Simulation summary

Zr2NbB4 (Immm)
functional: HSE06
density of states within about 0.2 eV of the Fermi level: 0.271 states/eV per atom

W2MoCo3 (Pmm2, #25)
functional: HISS
remark: doubtful: the k-mesh, or the interpolation on it, may be too coarse
density of states within about 0.2 eV of the Fermi level: 0.571 states/eV per atom